DFT results

Sr2BiAsO6 in I4/m was studied in PET-OMat-S+D3(BJ) (machine-learned potential), where its average volume per atom equals 14 Å3/atom.

ordered Hf0.5Zr0.5NbS4 in C2/m was studied in r²SCAN, where its crystal density equals 4.564 g/cm^3, its average nearest-neighbor distance equals 2.495 Å, its a equals 12.50 Å, its cell length b equals 6.938 Å, its lattice parameter c equals 7.365 Å and its β (conventional cell) equals 125.8 degrees.